## Cu2ZnGeTe4 [I-42m]
r²SCAN results
formation enthalpy: -0.23 eV per atom